DFT results

a-SiO2 slab with 4.1 surface OH per nm², reaction O-H* + MoCp2H2 → O-MoH(C5H5)2* + H2 (MoCp2H2 = bis(cyclopentadienyl)dihydridomolybdenum) at a full inhibitor layer of bis(dimethylamino)dimethylsilane (bound by SiMe2(NMe2)2 + H* → SiC4H12N* + C2H7N; 2.1 per nm²), less one molecule per cell,, 1.45 nm² of surface per supercell; r2SCAN+rVV10 (remark: a spectator ligand has slipped on or left its metal; includes a rearrangement of the surface; one patch of a glass that a learned potential made; the reference layer relaxed to a lower form; the slab has a lower form); Bader charge on the reacting O atom in the transition state -1.45 e; Bader charge on the reacting Mo atom in the transition state 1.50 e
a-Ta2O5 slab with 4.7 surface OH per nm², reaction [C5H7O2]* + Ru(tmm)(CO)3 → [C5H7O2]Ru(tmm)(CO)2* + CO (Ru(tmm)(CO)3 = tricarbonyl(trimethylenemethane)ruthenium) at a full inhibitor layer of acetylacetone (enol) (bound by Hacac + OH* → C5H7O2* + H2O; 3.1 per nm²), less one molecule per cell,, 1.27 nm² of surface per supercell; r2SCAN+rVV10 (remark: one patch of a glass that a learned potential made; the slab has a lower form); Bader charge on the reacting O atom in the transition state -1.23 e; Bader charge on the reacting Ru atom in the transition state 0.87 e; Bader charge on the reacting C atom in the transition state 1.17 e
Pt(111), with a quarter layer of O in fcc hollows (2×2), etch step *Pt + *OH + HF(g) → *Pt-F + H2O(g) (HF turning OH into H2O; once the site has reacted with 1 HF), periodic surface cell, 1.07 nm² in area; r2SCAN+rVV10 (remark: its electronic state is in doubt); Bader charge on the reacting O atom in the transition state -1.07 e; Bader charge on the reacting F atom in the transition state -0.73 e; Bader charge on the reacting H atom in the transition state 0.73 e
a-HfO2 slab with 6.7 surface OH per nm², reaction Hf(NMe2)4 → HfC8H24N4(H)* (in which the surface's O-H bond parts, with what it took from the surface in brackets; Hf(NMe2)4 = tetrakis(dimethylamido)hafnium) at a full inhibitor layer of acetylacetone (enol) (bound by Hacac + OH* → C5H7O2* + H2O; 3.3 per nm²), 1.19 nm² of surface per supercell; r2SCAN+rVV10 (remark: one patch of a glass that a learned potential made); Bader charge on the reacting O atom in the transition state -1.34 e; Bader charge on the reacting H atom in the transition state 0.58 e; Bader charge on the reacting N atom in the transition state -1.21 e
a-Al2O3 slab with 7.2 surface OH per nm², reaction O-[C4H12NSi]* + MoOCl4 → O-MoOCl3* + [C4H12NSi]Cl at a full inhibitor layer of bis(dimethylamino)dimethylsilane (bound by SiMe2(NMe2)2 + H* → SiC4H12N* + C2H7N; 1.8 per nm²), less one molecule per cell,, 1.11 nm² of surface per supercell; r2SCAN+rVV10 (remark: an unconfirmed saddle; one patch of a glass that a learned potential made; other bonds change too; the slab has a lower form); Bader charge on the reacting O atom in the transition state -1.08 e; Bader charge on the reacting Si atom in the transition state 2.99 e; Bader charge on the reacting Mo atom in the transition state 2.52 e; Bader charge on the reacting Cl atom in the transition state -0.74 e
β-Si3N4(0001) with 6.0 OH and 6.0 NH per nm², reaction O-H* + HfCpCl3 → O-HfCl3* + CpH (HfCpCl3 = trichloro(cyclopentadienyl)hafnium), 1.50 nm² cell; r2SCAN+rVV10 (remark: the slab has a lower form); Bader charge on the reacting O atom in the transition state -1.48 e; Bader charge on the reacting H atom in the transition state 0.36 e; Bader charge on the reacting Hf atom in the transition state 2.45 e
amorphous MoO3 with 4.1 OH/nm² (model of the native oxide on Mo), reaction SiMe2(NMe2)2 → SiMe2(NMe2)* + NMe2* (SiMe2(NMe2)2 = bis(dimethylamino)dimethylsilane), 1.46 nm² of surface per supercell; r2SCAN+rVV10 (remark: a structure isn't fully relaxed; one patch of a glass that a learned potential made); Bader charge on the reacting O atom in the transition state -1.12 e; Bader charge on the reacting Mo atom in the transition state 2.75 e; Bader charge on the reacting Si atom in the transition state 3.03 e; Bader charge on the reacting N atom in the transition state -1.27 e
clean (0001) surface of ruthenium, reaction RuO4 → RuO3* + O* at a full inhibitor layer of iodoethane (bound by EtI → C2H4* + I* + ½ H2; 2.5 per nm²), less one molecule per cell,, 1.57 nm² of surface per supercell; r2SCAN+rVV10; Bader charge on the reacting O atom in the transition state -0.95 e
wurtzite CoO(0001) with 5.7 bridging OH per nm² (a model of native cobalt oxide), reaction O-H* + HfCl4 → O-HfCl3* + HCl, 1.40 nm² of surface per supercell; r2SCAN+rVV10 (remark: other bonds change too; the saddle covers only an earlier part of the step; the saddle covers only part of the step); Bader charge on the reacting O atom in the transition state -1.30 e; Bader charge on the reacting H atom in the transition state 0.60 e; Bader charge on the reacting Hf atom in the transition state 2.56 e; Bader charge on the reacting Cl atom in the transition state -0.75 e
uncovered Mo(110) surface, reaction OH* → O* + H* (ligand's decomposition on a metal; following H2O → OH* + H), slab model with a 1.12 nm² lateral cell; r2SCAN+rVV10; Bader charge on the reacting O atom in the transition state -1.14 e; Bader charge on the reacting H atom in the transition state 0.21 e
Cu2O(100) model of the Cu native oxide, with 5.6 bridging OH sites per nm², reaction C6H6N* + H* → aniline at a full inhibitor layer of aniline (bound by aniline + OH* → C6H6N* + H2O; 4.2 per nm²), 1.43 nm² of surface per supercell; r2SCAN+rVV10; Bader charge on the reacting O atom in the transition state -1.14 e; Bader charge on the reacting H atom in the transition state 0.55 e; Bader charge on the reacting N atom in the transition state -1.20 e
amorphous WO3 with 4.1 OH/nm² (model of the native oxide on W), reaction O-H* + Ru(tmm)(CO)3 → O-Ru(CO)3(tmm·H)* (Ru(tmm)(CO)3 = tricarbonyl(trimethylenemethane)ruthenium), 1.46 nm² of surface per supercell; r2SCAN+rVV10 (remark: one patch of a glass that a learned potential made); Bader charge on the reacting O atom in the transition state -1.01 e; Bader charge on the reacting H atom in the transition state 0.32 e; Bader charge on the reacting Ru atom in the transition state 0.95 e; Bader charge on the reacting C atom in the transition state -0.22 e
hydroxylated monoclinic ZrO2(-111), with 4.5 bridging OH per nm², reaction O-[C4H12NSi]* + Hf(NMe2)4 → O-Hf(NMe2)3* + [C4H12NSi]NMe2* (Hf(NMe2)4 = tetrakis(dimethylamido)hafnium) at a full inhibitor layer of bis(dimethylamino)dimethylsilane (bound by SiMe2(NMe2)2 + H* → SiC4H12N* + C2H7N; 2.3 per nm²), less one molecule per cell,, 1.33 nm² cell; r2SCAN+rVV10 (remark: an unconfirmed saddle); Bader charge on the reacting O atom in the transition state -1.37 e; Bader charge on the reacting Si atom in the transition state 2.97 e; Bader charge on the reacting Hf atom in the transition state 2.50 e; Bader charge on the reacting N atom in the transition state -1.43 e
a-TiO2 slab with 4.1 surface OH per nm², reaction O-[C4H12NSi]* + TiCl4 → O-TiCl3* + [C4H12NSi]Cl* at a full inhibitor layer of bis(dimethylamino)dimethylsilane (bound by SiMe2(NMe2)2 + H* → SiC4H12N* + C2H7N; 2.0 per nm²), 1.46 nm² of surface per supercell; r2SCAN+rVV10 (remark: one patch of a glass that a learned potential made); Bader charge on the reacting O atom in the transition state -1.26 e; Bader charge on the reacting Si atom in the transition state 2.98 e; Bader charge on the reacting Ti atom in the transition state 2.16 e; Bader charge on the reacting Cl atom in the transition state -0.70 e
clean (100) surface of TiN, reaction [C4H9O3P]H* + Hf(NMe2)4 → [C4H9O3P]Hf(NMe2)3* + HNMe2 (Hf(NMe2)4 = tetrakis(dimethylamido)hafnium) at a full inhibitor layer of butylphosphonic acid (bound by BuPO3H2 → PC4H10O3* + ½ H2; 5.6 per nm²), less one molecule per cell,, 1.78 nm² of surface per supercell; r2SCAN+rVV10 (remark: an unconfirmed saddle); Bader charge on the reacting O atom in the transition state -1.55 e; Bader charge on the reacting H atom in the transition state 0.41 e; Bader charge on the reacting Hf atom in the transition state 2.40 e; Bader charge on the reacting N atom in the transition state -1.17 e
bixbyite-structure Y2O3(111) surface hydroxylated with 3.1 bridge-bonded OH per nm², reaction OH* + EtSH → SEt* + H2O (surface group's replacement), slab model with a 1.94 nm² lateral cell; r2SCAN+rVV10 (remark: the saddle may be that of another motion); Bader charge on the reacting O atom in the transition state -1.33 e; Bader charge on the reacting S atom in the transition state -0.09 e; Bader charge on the reacting H atom in the transition state 0.02 e